DFT results

Formula & Space group & Case & Theory & Remark & Result \\
\hline
manganese–osmium neutral-atom pair in isolation & - & lowest electronic state found, relative to the separated-atom limit & scalar-relativistic PBE0 & not checked against measurements & interaction energy (0.3 Å apart) 10433.1 eV; interaction energy (0.35 Å apart) 6925.0 eV; interaction energy (0.4 Å apart) 4692.9 eV; interaction energy (0.45 Å apart) 3273.3 eV; interaction energy (0.5 Å apart) 2348.5 eV; interaction energy (0.6 Å apart) 1272.0 eV \\
HI adsorbed on Cu(111) & - & - & detailed balance with unit sticking on optB88-vdW//rev-vdW-DF2 & the same calculation in rev-vdW-DF2 missed its lab check on binding energies & log10 of the desorption rate constant in s⁻¹ (200 °C) 10.6; log10 of the desorption rate constant in s⁻¹ (300 °C) 11.1; log10 of the desorption rate constant in s⁻¹ (400 °C) 11.4 \\
cation–anion codoped Pca2₁ HfO₂ (Y on 6.25% of cation sites, F on 3.12% of anion sites) & - & σ = 0, single SQS configuration, Hf₃₀Y₂O₆₂F₂ & HSE06 & - & mean static permittivity (at fixed strain) 20.5; static permittivity along the long axis a (at fixed strain) 18.1; static permittivity along b (at fixed strain) 21.9; static permittivity along the polar axis c (at fixed strain) 21.5 \\
gaseous WCl5(NHMe2) & - & - & ωB97M-V//PBE0-D3(BJ) & - & ground-state spin multiplicity 2 \\
amorphous InGaZnO4 & - & O atom (neighbours Ga at 1.83 Å (which has 4 O), In at 2.11 Å (6 O), In at 2.18 Å (6 O), In at 2.27 Å (6 O)), defect-free, quenched sample 5 & LAK ΔSCF on r2SCAN geometries & not checked against measurements; a learned potential made the glass & core-level O 1s binding-energy shift (relative to its element's mean in the defect-free film) 0.25 eV \\
transfer of one O atom from adsorbed cyclo[CH(O)CHCHCHCHCH] to the Ru(0001) surface to leave adsorbed C₆H₆ & - & - & rev-vdW-DF2 & - & O-C distance in the transition state (breaking bond) 1.76 Å; magnitude of the transition state's imaginary frequency (rigid slab) 420 cm-1; net Bader charge on the adsorbate in the transition state -0.96 e; zero-point correction to the forward barrier -0.02 eV \\
reaction Mo(PhEt)2* + O* → Mo(PhEt)* + cyclo[C(CH2CH3)(O)CHCHCHCHCH]* on Mo(110) & - & PhEt: ethylbenzene & RPBE//rev-vdW-DF2 & this method puts whole depositions too far uphill & reaction energy (each species adsorbed separately) -0.71 eV \\
4H-SiC(112̄0):H surface & - & neutral Sn atom on Si's site, 1.07 nm² supercell & HSE06-D3(BJ)//r2SCAN+rVV10 & its k-points omit Γ, so the gap may be too wide & calculated gap of the thin slab with its surface states (with Sn in the top atomic layer) 4.12 eV; highest occupied level of the slab (with Sn in the top atomic layer, relative to vacuum) -5.74 eV; lowest unoccupied level of the slab (with Sn in the top atomic layer, relative to vacuum) -1.62 eV; calculated gap of the thin slab with its surface states (with Sn in the second atomic layer) 4.12 eV; highest occupied level of the slab (with Sn in the second atomic layer, relative to vacuum) -5.78 eV; lowest unoccupied level of the slab (with Sn in the second atomic layer, relative to vacuum) -1.66 eV \\
BaPdSi & P2₁3, #198 & r2SCAN-optimized geometry & LAK + Boltzmann transport with a constant mean free path & not checked against measurements & transverse orbital magnetoresistance Δρ/ρ (averaged over three axes, with field times mean free path at 100 T nm) 0.93 %; transverse orbital magnetoresistance Δρ/ρ (averaged over three axes, with field times mean free path at 1000 T nm) 50 %; longitudinal orbital magnetoresistance Δρ/ρ (averaged over three axes, with field times mean free path at 100 T nm) 0.44 %; longitudinal orbital magnetoresistance Δρ/ρ (averaged over three axes, with field times mean free path at 1000 T nm) 16 % \\
Al(C₂H₅)₂F(ads) → Al(C₂H₅)F(ads) + C₂H₅(ads) on RuAl(100) with Al termination & - & - & harmonic transition-state theory on RPBE//rev-vdW-DF2 & - & log10 of the forward rate constant in s⁻¹ (200 °C) 4.6; log10 of the forward rate constant in s⁻¹ (300 °C) 6.0; log10 of the forward rate constant in s⁻¹ (400 °C) 7.1; log10 of the backward rate constant in s⁻¹ (300 °C, per site at unit coverages) 7.4; log10 of the reaction probability per collision from the gas (300 °C) -4.5 \\
hydrogen interstitial (H_i) in a-In-Ga-Zn-O with In:Ga:Zn = 5:1:3 & - & - & HSE06 (relaxed in HSE06) & a learned potential made the glass; probably too shallow; leaves out levels buried in the valence band & standard deviation over sites of the filled Kohn-Sham level of H (charge -1) 0.20 eV \\
gas-phase dissociation MoOCl(OiPr) → MoOCl + OiPr & - & - & r2SCAN-D4//ωB97X-D3(BJ) & not checked against measurements & bond dissociation energy at 0 K 4.13 eV \\
a-SiO₂ with OH:Si = 1:6 (Si₃₆O₇₅H₆ cell) & - & reaction Si-O + HCl → Si-Cl + H-O of one molecule with one Si-O bond, min. found across such bonds & rev-vdW-DF2 on r2SCAN+rVV10 geometries & the same calculation in r2SCAN+rVV10 missed its lab check on reaction energies; the glass is a bond-switching model & reaction energy (from the free gas and the empty glass, negative if favourable) -0.28 eV \\
amorphous Al2O3 with 7.2 OH per nm² & - & reaction GeH4 → GeH3* + H*, 1.11 nm² cell & r2SCAN+rVV10 & this method missed its lab check on barriers; includes a surface proton's move; one patch of a glass that a learned potential made; the slab has a lower form & activation barrier (from the adsorbed state) 1.42 eV \\
H–O bond cleavage in adsorbed OH, leaving H* and O*, on TiN(100) with mixed N/Ti termination & - & - & harmonic transition-state theory on r2SCAN+rVV10//rev-vdW-DF2 & the same calculation in rev-vdW-DF2 missed its lab check on barriers & log10 of the forward rate constant in s⁻¹ (200 °C) 1.0; log10 of the forward rate constant in s⁻¹ (300 °C) 2.9; log10 of the forward rate constant in s⁻¹ (400 °C) 4.2; log10 of the backward rate constant in s⁻¹ (300 °C, per site at unit coverages) 6.1 \\
α-quartz SiO₂ & P3₂21, #154 & Irᵢ center, charge +1, spin 1, about C2 symmetry, nucleus: O with 2 Si at 1.63 Å, 2.67 Å from the atom with the most spin, mean of 2 alike & r2SCAN on HSE06 geometries & - & quadrupole coupling eQVzz/h of ¹⁷O -5.14 MHz; net spin on the atom (in its Voronoi cell) 0.071 electrons \\
4H-SiC & - & nearest-neighbor V_C–P_C pair, charge-state-specific ground-state geometry & DD-r2SCAN & its two charges lie on unlike sites or axes; not checked against measurements & transition level above valence band (+1/-1) 2.41 eV; pressure coefficient of the transition level's height above the valence band (+1/-1) 5 meV/GPa; pressure coefficient of the transition level's depth below the conduction band (+1/-1) -2 meV/GPa \\
gas-phase dissociative ionization e⁻ + Nb(NtBu)(OH)3 → Nb(OH)3⁺ + NtBu + 2 e⁻ & - & - & ωB97M-V//ωB97X-D3(BJ) & not checked against measurements & thermochemical threshold energy at 0 K 11.85 eV \\
Ge–H oxidation reaction of GeH(GeH₃)₂-H (a model cluster for germanium) with the HO₂⁻ ion in aqueous solution & - & 1 further explicit water, etchant at 1 mol/L, one-step oxidation & PBE0-D3(BJ)/SMD//B3LYP-D4 & this method missed its lab check; with so few waters the separated reactants lie too high, so the etchant seems too reactive & Gibbs energy of the reactant complex relative to the separated reactants (25 °C) 29.1 kJ/mol; Gibbs energy of the transition state relative to the separated reactants (Ge-O forms, H-O forms, Ge-H breaks and O-O breaks, 25 °C) 107.2 kJ/mol; Gibbs energy of the product complex relative to the separated reactants (25 °C) -334.7 kJ/mol \\
gaseous CoOI2 & - & name: diiodooxocobalt & r2SCAN-D4//ωB97X-D3(BJ) & not checked against measurements; a ground state's spin is unsure; an electronic state is unsure; not a one-electron transition, so may not be a spectrum's first strong band; probably a little low, as the bonds to iodine come out too short & vertical electron affinity 3.39 eV \\
β-Ga₂O₃ & - & nearest-neighbor Hᵢ–Li_Ga pair, charge-state-specific ground-state geometry & HSE06 & the supercell may bias an open shell's anisotropy; not checked against measurements & change in formation energy at a hydrostatic volume change of -1.5% (charge +1, Fermi level at the valence band top) 69 meV; change in formation energy at a hydrostatic volume change of +1.5% (charge +1, Fermi level at the valence band top) -75 meV; change in formation energy at -2% biaxial strain in the (001) plane (charge +1, Fermi level at the valence band top) 272 meV; change in formation energy at +2% biaxial strain in the (001) plane (charge +1, Fermi level at the valence band top) -246 meV; change in formation energy at -1% strain under uniaxial stress along [100] (charge +1, Fermi level at the valence band top) 101 meV; change in formation energy at +1% strain under uniaxial stress along [100] (charge +1, Fermi level at the valence band top) -102 meV \\
Ge (Fd-3m) with Sb on 3.12% of the Ge sites (1.4×10²¹ cm⁻³) & - & periodic array of neutral dopants, at the undoped r2SCAN lattice & r²SCAN & rough, as the carriers share unlike valleys & mean linear lattice strain if the cell were freed 0.738 %; linear lattice strain per dopant density 5.40 Å³ \\
layered hexagonal (held flat) Al0.75Sc0.25N with La on 4.17% of the cation sites & - & stress-free, one quasi-random Al34Sc12La2N48 cell & HSE06 on r2SCAN+rVV10 geometries & not checked against measurements & energy relative to the wurtzite phase 169.1 meV per formula unit \\
surface-hydroxylated m-HfO₂(1̄11) (2.3 OH_t and 2.3 OH_br per nm²) & - & Hf atom (bonded to 4 F, and to 2 O of the surface) of intact adsorbed HfF4, θ = 0.76 nm⁻² & r2SCAN on r2SCAN+rVV10 geometries & - & Bader charge of Hf (ground state) 2.74 e; Bader charge of Hf (with the core hole, counting its charge) 2.97 e; adsorbate's gain of Bader electrons with the core hole (which overstates the charge transfer) 0.36 \\
the reaction Al(CH3)Cl* → Al(CH3)* + Cl* on W(110) & - & - & harmonic transition-state theory on rev-vdW-DF2 & this method missed its lab check on barriers & log10 of the backward rate constant in s⁻¹ (300 °C, per site at unit coverages) 9.2 \\
P-doped Si₃Ge (P-4m2, 1.56% of Ge sites substituted, 1.9×10²⁰ cm⁻³) & - & periodically doped ordered alloy, neutral impurities, r2SCAN cell parameters from before doping, excluding SOC & TASK on r2SCAN geometries & the same calculation in HSE06 missed its lab check & optical effective mass along c (undoped host with as many electrons in rigid bands) 0.290 m_e; optical effective mass perpendicular to c (undoped host with as many electrons in rigid bands) 0.611 m_e \\
the gas-phase reaction MoI4 + SiH4 → MoHI3 + SiH3I & - & - & PBE0-D3(BJ) & not checked against measurements & reaction enthalpy at 298 K 58.0 kJ/mol; reaction entropy at 298 K and 1 bar 41 J/(mol K) \\
NiSi2 & Fm-3m & free-standing 0.62 nm thick (111) film, 6 atomic layers, both faces Si-terminated and cut 0.78 Å above the next Ni layer, with 8 O atoms/nm² adsorbed in an ordered layer on the top face, 300 K, current along [1-21] & r²SCAN & not checked against measurements; for the clean film: a slightly lower magnetic state may exist & ratio to the clean film's ballistic conductance (along the same crystal direction) 0.622 \\
β-Si₃N₄(0001) surface terminated with 6.0 OH nm⁻² and 6.0 NH nm⁻² & - & reaction Ru(dmbd)(CO)3 → Ru(dmbd)(CO)2* + CO (Ru(dmbd)(CO)3 = tricarbonyl(2,3-dimethylbutadiene)ruthenium), 1.50 nm² supercell & optB88-vdW//r2SCAN+rVV10 & r2SCAN+rVV10 missed its lab check on barriers; the slab has a lower form & activation barrier (from the adsorbed state) 1.48 eV; transition-state energy (relative to the separated reactants) 0.69 eV \\
the gas-phase dissociation WO3⁺ → WO2 + O⁺ & - & - & ωB97M-V//ωB97X-D3(BJ) & not checked against measurements; spin-contaminated & dissociation energy at 0 K 8.76 eV \\
rutile GeO₂ & - & nearest-neighbor F_O–As_Ge pair, charge-state-specific ground-state geometry & DD-r2SCAN & not checked against measurements & relaxation volume (charge 0) 10.2 Å³; slope of the formation energy with tensile biaxial strain in the (001) plane (charge 0) -194 meV/%; slope of the formation energy with tensile strain under uniaxial stress along [100] (charge 0) -51 meV/% \\
F-covered GaN(101̄0) at a coverage of 18.3 F atoms/nm², starting from the clean surface & - & 0.99 nm² surface cell & r2SCAN+rVV10 & a rebuilt layer, which a real surface needn't reach & number of broken back bonds in the cell 21 \\